LDA+U gives SnCrRbSe₄ (#1) (P1 order with 67% unlike pairs) a magnetization M of 0.43 μB per atom.
WC gives AlCuPtRu (#216) (remark: doubtful: the smearing may have much effect on the result) a magnetization M of 0.00 μB per atom.
HSE06 gives ZnHgMg₂Se₃S (#8) (at 1.5 GPa) an effective mass of electrons of 0.17 m₀.
rVV10 gives C6H4INO2 (P-1) (at 1.5 GPa) an effective mass of electrons of 2.71 m₀.
PET-MAD-S 1.6 (machine-learned potential) predicts that Pd8Ge (I4/mmm) has a bulk modulus of 163 GPa.
r²SCAN predicts that Ru₂CaSrO₆ (#123) (remark: doubtful: two programs disagree under PBEsol) has an extinction coefficient κ (λ = 193 nm) of 1.298.
PBEsol gives Zn₂HgCdTe₄ (#6) a V/N of 31.0 Å³ per atom.
LDA predicts that SnRhU (#189) (remark: doubtful: it includes the strain energy of another functional's geometry) has a formation energy of -0.32 eV per atom.
r²SCAN gives Ni₄VSi₅ (#156) (on the lattice of VPt4Si5) an average distance from each atom to its closest neighbor of 2.398 Å and a ⟨dNN⟩ (Ni site, 8-fold coordination) of 2.564 Å.
PBEsol gives Ga₃PAsSb (#156) a formation energy of -0.22 eV per atom.
LDA gives C₉H₉ClN₂O₂ (#2) a hole effective mass mh* harmonically averaged over directions of 2.627 m₀.
HSE06 predicts that rock-salt zinc sulphide has a computed smallest valence-to-conduction band gap at the same k-point of 3.455 eV. In experiments on ZnS (sphalerite, F-43m), the band gap is 3.7 eV (0 K).
PBE+U gives Ba5Ni2VO10 (I4/mmm) a formation energy of -2.28 eV per atom.
MACE-MPA-0 (machine-learned potential) gives SrHfS3 (R-3) a Hill shear modulus of 19.38 GPa, an isotropic Young's modulus in the Voigt–Reuss–Hill (VRH) scheme of 52.06 GPa, a C11 of 95.07 GPa, a C12 of 55.01 GPa, a C13 of 33.92 GPa and a C33 of 72.62 GPa.
TASK predicts that Mg2HgS2Te (Cm) (remark: doubtful) has a hole effective mass mh* harmonically averaged over directions of 0.736 m₀.
PET-OMAD-S (machine-learned potential) gives CuNi₂Sc₃ (#164) a V/N of 15.6 Å³ per atom.